At the r2SCAN+SOC level, Na2CdSiS3Te in Cm shows an energy of formation of -0.93 eV/atom.

According to LDA, SiC in Imm2 (remark: doubtful: it includes the strain energy of another functional's geometry) has an energy of formation of 0.41 eV/atom. In experiments on SiC (phase not stated), the formation enthalpy is -65.3 kJ/mol (298 K, marked uncertain).

At the HSE06 level, MgHf2C in P63/mmc (remark: doubtful: it includes the strain energy of another functional's geometry) shows an energy of formation of -0.55 eV/atom.

At the optB88-vdW level, Ti3NbCN3 in P4/mmm (remark: doubtful: it includes the strain energy of another functional's geometry) shows an energy of formation of -1.58 eV/atom.

At the HSE06 level, Sr2OsH6 in Fm-3m shows an energy of formation of -0.68 eV/atom.

According to PBEsol, Rb2KTlI4 in P2/m has an energy of formation of -1.41 eV/atom.

At the rVV10 level, AgGaSSe in C2/m shows an energy of formation of -0.20 eV/atom.

At the PBEsol level, TaTi2Mo5 in I4/mmm shows an energy of formation of -0.12 eV/atom.

At the r2SCAN level, YTa2Si2C in P4/mmm shows an energy of formation of -0.62 eV/atom.

At the HSE06 level, NbAuAl in I4mm (remark: doubtful: it includes the strain energy of another functional's geometry) shows an energy of formation of -0.34 eV/atom.

According to r2SCAN, Ca2Ag3La in P4/mmm has an energy of formation of -0.27 eV/atom.

According to LDA, Rb2AsOF5 in I4mm has an energy of formation of -2.49 eV/atom.

At the PET-OMat-S (machine-learned potential) level, HfCu3S4 in P-43m shows an energy of formation of -0.63 eV/atom.

According to r2SCAN, MgHg2Zn2S5 in I-4m2 has an energy of formation of -0.80 eV/atom.

According to r2SCAN, PtZnSi in P4/nmm has an energy of formation of -0.49 eV/atom.

At the r2SCAN level, Sr2PbS3 in P-3m1 shows an energy of formation of -1.88 eV/atom.